Simulation summary

Al5As3O3 [Pmm2] / HSE06 / electron effective mass: 0.26 m_e
cubic barium disilicide, -2.4% (001) biaxial strain / PBEsol / E_strain: 8.484 meV per atom / average in-plane normal stress (+ tensile, − compressive): -2.300 GPa
GaAlZn3CdAg2S8 [P1] / HSE06+BSE / n(589 nm) with excitonic effects: 2.671
ordered PbSe0.5S0.5 [C2/m] / r²SCAN / formation energy: -0.68 eV atom⁻¹